| Formula | System | Method | Remark | Activation energy relative to the separately adsorbed reactants [eV] |
|---|---|---|---|---|
| reaction Ir(cod)(Cp)* + O* → Ir(cyclo[CCHCHCHCH])(cod)* + OH* on Ir(211) | cod: 1,5-cyclooctadiene | r²SCAN+rVV10//rev-vdW-DF2 | the same calculation in rev-vdW-DF2 missed its lab check; an adsorbate's ring lies on the surface, and has nearly left its metal; the barrier may be far too high, as the path may not begin at the reactant's lowest pose | 1.60 |
| step Zr(C2H5)F3* + H* -> ZrF3* + C2H6* over Al-terminated D0₂₃ ZrAl3(110) | - | optB88-vdW//rev-vdW-DF2 | the same calculation in rev-vdW-DF2 missed its lab check; the saddle is only one stage's, and another may be higher; DFT didn't follow the whole path | 0.80 |
| reaction Ru(C2H5)Cp(CO)2* + O* → Ru(C2H5)(CO)2* + cyclo[CH(O)CHCHCHCH]* on Ru(10-11) | - | rev-vdW-DF2 | this method missed its lab check; the saddle is only one stage's, and another may be higher; the barrier may be far too high, as the path may not begin at the reactant's lowest pose; DFT didn't follow the whole path | 1.37 |
| reaction RhCl(PF3)2* + Si* → Rh(PF3)2* + SiCl* on Rh(211) precovered with 4.5 Si per nm² | lateral cell area: 1.78 nm² | RPBE//rev-vdW-DF2 | a bond is so stretched that an adsorbate may be little more than its pieces; it may split as it lands | 0.85 |
| reaction Mo(CH2CHCH2)Cp(CO)2* + H* → Mo(CH2CHCH2)(CO)2* + CpH* on Mo(321) precovered with 10.8 H per nm² | lateral cell area: 1.67 nm² | rev-vdW-DF2 | this method missed its lab check on clean surfaces' barriers; an adsorbate's ring lies on the surface, and has nearly left its metal; the barrier may be too high, as the path starts above the reactants' lowest state; a lower path, on which other bonds change too, may exist; the barrier may be too low, as DFT didn't follow the whole path; DFT didn't follow the whole path | 1.89 |
| reaction Al(N(CH3)2)* + H* → Al* + HN(CH3)2* on Al/Cu-terminated θ-CuAl2(101) | - | RPBE//rev-vdW-DF2 | the saddle is only one stage's, and another may be higher; DFT didn't follow the whole path | 1.18 |
| formation of MoI3* and HI* from MoI4* and H* on Si-terminated MoSi2(10-11) (hexagonal phase) | - | r²SCAN+rVV10//rev-vdW-DF2 | the same calculation in rev-vdW-DF2 missed its lab check; the surface itself rearranges; the path's real top is probably higher; only an estimate, as no saddle converged; further bonds break past the saddle | 1.31 |
| conversion of adsorbed WF6 and adsorbed zinc into adsorbed WF5 and adsorbed ZnF on W(110) | - | optB88-vdW//rev-vdW-DF2 | the same calculation in rev-vdW-DF2 missed its lab check; an adsorbed state has a lower form, perhaps behind a barrier; only an estimate, as no saddle converged; further bonds break past the saddle | 0.13 |